First-principles data

## O-covered Ir(111) (0.25 ML, fcc sites, 2×2), C atom (bonded to 3 H and Si; one of 3 alike) of intact adsorbed SiMe3Cl, adsorbate coverage of 0.98 per nm²
PBEsol ΔSCF on r²SCAN+rVV10 geometries results
remark: not checked against measurements; at best metastable, as a reacted form is lower; the hole is probably overscreened in this small cell
BE(C 1s) + Φ(adsorbate-free surface) − BE(C 1s, C bonded to 3 H and Si in SiMe3Cl gas): -0.38 eV

## isolated system of one neutral magnesium atom and one neutral silver atom, positive sign corresponds to δ+ on Ag, lowest electronic state obtained
scalar-relativistic r²SCAN results
dipole moment at a separation of 0.5 Å: 1.03 D
dipole moment at a separation of 0.6 Å: 0.82 D
dipole moment at a separation of 0.7 Å: 1.15 D
dipole moment at a separation of 0.8 Å: 1.73 D
dipole moment at a separation of 0.9 Å: 2.04 D
dipole moment at a separation of 1 Å: 0.13 D

## bare W(110), ordered monolayer of the alkyne C8H6 (R-C≡CH → RCC* + ½ H2, R = phenyl), 3.54 molecules per nm², 1 per cell
rev-vdW-DF2 results
remark: this kind of calculation missed its lab check; such changes were mostly too negative
work-function modification Δϕ due to the coating: -0.97 eV

## a-Si₃N₄ with 4.3 NH₂/nm² and 4.3 NH/nm², reaction N-H* + Mo(NMe2)4 → N-Mo(NMe2)3* + HNMe2 (Mo(NMe2)4 = tetrakis(dimethylamido)molybdenum) at a full inhibitor layer of acetylacetone (enol) (bound by Hacac + NH2* → C5H7O2* + NH3; 3.4 per nm²), less one molecule per cell,, 1.16 nm² periodic slab, gas held at 10 Pa
transition-state theory on rev-vdW-DF2//r²SCAN+rVV10 results
remark: not checked against measurements; its edge-sharing tetrahedra may be unusually reactive; its electronic state is in doubt; one patch of a glass that a learned potential made; the slab has a lower form; with estimated vibrations
log10 of the back-reaction rate constant in s⁻¹ at 250 °C: 3.6

## SiClN(C(CH₃)(NCH₃))(CH₃)* → Me-amd* + SiCl* on the Co/Si-terminated CoSi(100) surface, Me-amd: N,N'-dimethylacetamidinate
r²SCAN+rVV10//rev-vdW-DF2 results
remark: the same calculation in rev-vdW-DF2 missed its lab check; the slab's lower magnetic state isn't used
activation energy from the adsorbed reactant: 0.04 eV

## Si(100)-(2×1), with one F on each dimer atom, Si atom (bonded to 3 C and N) of intact adsorbed SiMe3(NMe2), coverage 0.85 per nm²
PBEsol ΔSCF on r²SCAN+rVV10 geometries results
remark: not checked against measurements
Si 2p3/2 XPS chemical shift vs. Si bonded to N and 3 C in gas-phase DMATMS: 1.31 eV

## amorphous HfO₂ with 6.7 OH/nm², reaction O-H* + Ru(chd)(CO)3 → O-Ru(CO)3(chd·H)* (Ru(chd)(CO)3 = tricarbonyl(1,3-cyclohexadiene)ruthenium), 1.19 nm² periodic slab, gas held at 10 Pa
transition-state theory on HSE06-D3(BJ)//r²SCAN+rVV10 results
remark: r2SCAN+rVV10 missed its lab check on sticking probabilities; a lower path may exist; includes a surface proton's move; one patch of a glass that a learned potential made; the product can fall back, so it assumes a further step that takes 1 s; with estimated vibrations
log10 of the net rate per site in s⁻¹ at 150 °C, ignoring competing reactions: -22.1
log10 of the net rate per site in s⁻¹ at 250 °C, ignoring competing reactions: -20.4
log10 of the net rate per site in s⁻¹ at 350 °C, ignoring competing reactions: -19.4
log10 of the net rate per site in s⁻¹ at 450 °C, ignoring competing reactions: -18.7

## zinc-blende InAs (space group F-43m), P on In's site, charge +2, no free-carrier scattering, 1e20 defects/cm³
r²SCAN + T-matrix and Boltzmann transport results
remark: this method missed its lab check on dopants that give free carriers; the host's gap nearly or wholly closes in this functional
lattice thermal conductivity κ_L at room temperature in the mass-only approximation for defect scattering: 19.6 W/(m·K)

## hydrogen adatom on bare amorphous Al₂O₃, 0.90 adsorbates per nm²
r²SCAN+rVV10 results
remark: not checked against measurements; a self-trapped state could be lower; the gap nearly closes, so it's sensitive to the cell and method; one small patch, and a learned potential made the glass
adsorption energy, negative when adsorption is favourable: -0.95 eV
E(adsorbate/surface) − E(surface) − ½E(H₂): 1.39 eV

## monolayer Ga₂S₃ in the α-In₂Se₃ structure, relaxed from an initially polar configuration at a biaxial strain of +2%, lower cations in fourfold and upper cations in sixfold coordination
HSE06 on r²SCAN+rVV10 geometries results
remark: not checked against measurements
2D sheet polarization normal to the plane (positive toward the top): -14.16 pC/m
electrostatic potential offset of the upper vacuum from the lower vacuum: -1.599 V

## HfI/HfSi(210) adsorption system (Si-terminated surface, crystal axes chosen so that b < c < a)
r²SCAN+rVV10//rev-vdW-DF2 results
remark: the same calculation in rev-vdW-DF2 missed its lab check
formation energy with Hf(s), HI(g) and H₂(g) as reference states: -1.34 eV

## CH₃C adlayer on Si-terminated C54-TiSi₂(111), 1.36 nm² surface supercell
rev-vdW-DF2 results
remark: the surface itself rearranges
electron work function at a surface coverage of 7.3 nm⁻²: 3.85 eV
Bader net charge per adsorbed species (mean) at 7.3/nm²: -1.73 e
electron work function at a surface coverage of 9.5 nm⁻²: 3.69 eV
Bader net charge per adsorbed species (mean) at 9.5/nm²: -1.70 e
electron work function at a surface coverage of 11.0 nm⁻²: 3.59 eV
Bader net charge per adsorbed species (mean) at 11.0/nm²: -1.63 e

## HfO₂ on InGaZnO₄ (both amorphous), O atom (bonded to 1 Ga at 1.83 Å and 2 In at 2.02 to 2.21 Å; 2.8 Å from the defect's centre; 5.1 Å into the amorphous InGaZnO4 from the interface) at an O vacancy (charge +2; 5.2 Å into the amorphous InGaZnO4 from the interface) in a stack
PBEsol ΔSCF on HSE06 geometries results
remark: atoms' shifts narrowly missed their lab check; one small model of the interface; includes a wider rearrangement of the stack; atoms move off their sites
O 1s chemical shift from the average binding energy in the bulk-like region of the amorphous InGaZnO₄ in the absence of the defect: 0.10 eV
O 1s binding energy shift due to initial-state effects, relative to the line averaged over the interior of the amorphous InGaZnO₄ before the defect is introduced: 0.11 eV
O 1s CLS, screening part (ref. mean line inside defect-free a-InGaZnO₄): -0.01 eV

## non-crystalline InGaZnO₄, O atom (bonded to 1 In and 3 Zn; 3.22 Å from the defect) at an O vacancy holding one H (charge -1; as H on metal; the missing O was bonded to 2 In, 1 Ga and 1 Zn; nearest metals Zn at 1.6 Å, Ga at 2.2 Å, In at 2.4 Å, Ga at 3.1 Å and In at 3.3 Å)
LAK on r²SCAN geometries results
remark: such values missed their lab check; a learned potential made the glass; metals trap two of the electrons, and in HSE06 such forms are almost never as stable as charge +1
¹⁷O NMR quadrupolar coupling parameter C_Q: 2.84 MHz

## gaseous TeMe(vinyl), name: methyl(vinyl)tellurium
r²SCAN-D4//ωB97X-D3(BJ) results
remark: not checked against measurements; the ion is at best metastable
adiabatic electron affinity (optimised anion fragmented but still loosely held together): -0.03 eV
VDE of the anionic complex of weakly interacting fragments: 2.00 eV

## O vacancy with added NH near the interface of amorphous HfO₂ on amorphous InGaZn₄O₇, 0.2 Å into the a-HfO₂ from interface 1
HISS results
remark: one site in one model; includes a wider rearrangement of the stack; the passivant doesn't stay bonded at the defect; not checked against measurements
E_b (positive if bound) relative to an isolated NH radical at fixed charge +1: 3.38 eV

## LuOs2Si2 (space group I4/mmm), (110) top surface, current in that plane and perpendicular to [1-11], single crystal with fully diffuse surfaces
r²SCAN + a Boltzmann size-effect model results
remark: not checked against measurements; its bulk resistivity comes from a calculation that missed its lab check
295 K resistivity of a square nanowire, 5 nm × 5 nm cross-section: 44.9 μΩ-cm
295 K resistivity of a square nanowire, 10 nm × 10 nm cross-section: 32.1 μΩ-cm
295 K resistivity of a square nanowire, 20 nm × 20 nm cross-section: 25.9 μΩ-cm

## aqueous conversion of [GaF4(H2O)2]⁻ (octahedral, singlet) to [GaF4]⁻ (tetrahedral, singlet), water in the balanced reaction taken as liquid
PBE0-D3(BJ)/SMD//B3LYP-D4 with no outer waters results
remark: not checked against measurements
standard Gibbs energy change at 25 °C: -28.0 kJ mol⁻¹

## the reaction Zr(N(CH3)2)4* → Zr(CH3NCH2)(N(CH3)2)3* + H* on Si-terminated ZrSi2(021) (axes c < a < b)
harmonic transition-state theory on rev-vdW-DF2 results
remark: this method missed its lab check on barriers
decadic logarithm of the forward rate coefficient in s⁻¹ at 200 °C: 4.1
decadic logarithm of the forward rate coefficient in s⁻¹ at 300 °C: 5.6
decadic logarithm of the forward rate coefficient in s⁻¹ at 400 °C: 6.6
300 °C reverse rate constant per site at unit coverages, log10(k/s⁻¹): -2.2
log10 γ at 300 °C, γ = reaction probability per gas-surface collision: 0.0

## SiO₂ on (111) silicon, model's 3 Si atoms bonded to three Si and one H in the Si in a stack
PBEsol on HSE06 geometries results
remark: atoms' shifts narrowly missed their lab check; one small model of the interface; the frozen core made Si's shifts 12% too large in test molecules
mean initial-state ΔBE(Si 2p) relative to the Si interior average: -0.29 eV
minimum Si 2p binding energy shift without final-state screening, measured from the average line inside the silicon: -0.38 eV
max. initial-state Si 2p BE shift (vs. mean BE in the Si interior): -0.23 eV

## H₂SO₄-assisted hydrolysis of the Si–N bond in the silicon nitride cluster model Si(NHSiH₃)₃-NH₂ in aqueous solution, 1 M pre-complexed etchant, +3 explicit H2O, associative route, alternative to the lowest route found
LC-ωPBE-D3(BJ)/SMD//B3LYP-D4 results
remark: this method missed its lab check; ωB97M-V's Si-N barriers are far below those from measured etch rates
activation free energy at 25 °C (largest rise from the reactants or any earlier minimum): 42.8 kJ mol⁻¹

## amorphous oxide with a metal composition of In:Ga:Zn = 1:3:6, O atom (bonded to 2 In and 1 Zn; 2.43 Å from the defect) at an O vacancy holding one H (charge -1; as H on metal; the missing O was bonded to 2 In, 1 Ga and 1 Zn; nearest metals In at 2.0 Å, Zn at 2.0 Å, Ga at 2.5 Å, In at 2.6 Å and Zn at 3.1 Å)
r²SCAN results
remark: not checked against measurements; a learned potential made the glass; the structure isn't a minimum in HSE06; metals trap two of the electrons, and in HSE06 such forms are almost never as stable as charge +1; includes a lasting rearrangement of the glass; without the cell's charged background, about 0.2 eV higher per unit of positive charge; with the core hole its sign may differ
initial-state O 1s core-level shift (CLS) from the mean O binding energy in the defect-free film: -0.61 eV
O 1s BE shift (initial state only, same atom, defective minus pristine): -0.27 eV

## wurtzite GaN with Mg on 8.33% of the cation sites and Zr on 8.33% of the cation sites, (0001) film at 0% biaxial strain, one quasi-random Ga40Mg4Zr4N48 cell
r²SCAN+rVV10 results
remark: the same calculation in HSE06 missed its lab check
calculated VBM–CBM gap (counting any defect levels): 2.29 eV

## pristine copper (111) substrate, C atom (in C2H5Zn; bonded to 3 H and C) of reacted ZnEt2 (split into C2H5Zn (on Cu) and C2H5 (on Cu)), adsorbate coverage of 0.67 per nm²
RPBE ΔSCF on r²SCAN+rVV10 geometries results
remark: not checked against measurements; other products may be lower
C 1s CLS (reference: C bonded to 3 H and C in gas-phase Et2Zn, work function φ of the adsorbate-free surface added): -1.30 eV

## interstitial vanadium inside the layer in free-standing monolayer 2H-MoS2
dielectric-dependent range-separated hybrid r²SCAN results
remark: the same atoms are lower as another defect; such values missed their lab check
donor level (+/0) above E_v: 0.77 eV
donor level (+/0) below E_c: 1.98 eV
absolute (+1/0) transition level (vacuum level = 0): -5.88 eV
acceptor level (0/−) above E_v: 1.67 eV
acceptor level (0/−) below E_c: 1.09 eV
absolute (0/-1) transition level (vacuum level = 0): -4.99 eV

## gaseous CuCl(PH3), name: chloro(phosphine)copper
ωB97X-D3(BJ) results
Cu-Cl internuclear distance: 2.099 Å
Cu-P internuclear distance: 2.168 Å
Cl–Cu–P angle: 180 °

## the gas-phase dissociative ionization e⁻ + Zn(nBu) → Zn⁺ + nBu + 2 e⁻
r²SCAN-D4//ωB97X-D3(BJ) results
remark: not checked against measurements
thermochemical onset at 0 K: 9.93 eV

## gas-phase dissociation disilazane → SiH3NHSiH2 + H
B2GP-PLYP-D3(BJ)//ωB97X-D3(BJ) results
remark: not checked against measurements
bond dissociation energy D_0: 3.78 eV

## amorphous In-Ga-Zn oxide (In:Ga:Zn = 10:1:1), O atom (bonded to 4 In; to 3 In without the defect; 3.89 Å from the defect) at an O vacancy holding two H (charge 0; as two H on metals; the missing O was bonded to 3 In and 1 Zn; nearest metals In at 2.1 Å, In at 2.2 Å, Zn at 2.3 Å, In at 3.1 Å and In at 3.2 Å)
r²SCAN results
remark: not checked against measurements; a learned potential made the glass; with the core hole its sign may differ
initial-state O 1s core-level shift (CLS) from the mean O binding energy in the defect-free film: -0.75 eV
O 1s BE shift (initial state only, same atom, defective minus pristine): -0.08 eV

## clean (111) facet of bixbyite-structured In₂O₃, Cl atom (in ClMoO2; bonded to Mo) of reacted MoO2Cl2 (split into ClMoO2 (on In and O) and Cl (on In)), adsorbate coverage of 0.56 per nm²
PBEsol ΔSCF on r²SCAN+rVV10 geometries results
remark: its lab check passed, but had no case like this; other products may be lower
Cl 2p3/2 BE (vs. E_vac of the adsorbate-free surface, one-point calibration to experiment): 205.15 eV

## Fd-3m germanium host with tin impurities at 3.12% occupancy of the Ge site (1.4×10²¹ cm⁻³), periodic charge-neutral doping, pristine r2SCAN lattice constants, SOC not included, using the L-valley conduction band edge
LAK on r²SCAN geometries results
remark: not checked against measurements
rms electron–impurity matrix element times supercell volume at momentum transfer 1.11 Å⁻¹, 0.03 eV from the band edge: 35 eV Å³

## monoclinic (P21/c) Hf0.5Zr0.5O2 with Mg on 3.12% of the cation sites and compensating vacancies on 1.56% of the O sites, clamped to the polar phase's (111) plane at +3% biaxial strain, in its own lowest orientation, one quasi-random Zr16Hf15MgO63 cell
DFT-LDA results
remark: not checked against measurements
average clamped static dielectric constant: 19.5
static relative permittivity perpendicular to the film plane, strain held fixed, long axis inclined about 55° and twofold axis about 55° to the normal, the normal within the obtuse monoclinic angle: 19.9
mean optical dielectric constant: 5.20
smallest principal static relative permittivity, strain-clamped: 16.1
intermediate principal value of the clamped static dielectric tensor: 20.5
highest principal static relative permittivity at constant strain: 21.8